Simulation summary

SrNi2Ge2 (strontium nickel germanide) (space group I4/mmm)
functional: DFT-r2SCAN
temperature coefficient of resistivity at 300 K: 0.34 % per K
resistivity ρ at T = 77 K: 8.5 uOhm cm
8 nm wire resistivity at 300 K along the best of three axes: 50 uOhm cm
300 K current-weighted mean free path of conduction electrons: 3.3 nm
τ_Drude (300 K): 4.7 fs
κel at 300 K from the Wiedemann–Franz relation: 19 W/mK